DFT results

crystal	symmetry	method	result
monazite-type CePO₄	-	r2SCAN+U	calculated direct band gap 1.93 eV
Cu₇Ga₈Se₁₆	P-4, tetragonal	r2SCAN+rVV10	crystal density 5.55 g/cm3; energy above the convex hull of competing phases -3 meV atom⁻¹; cohesive energy of the solid 3.68 eV/atom; N(EF) 0.27 per eV per atom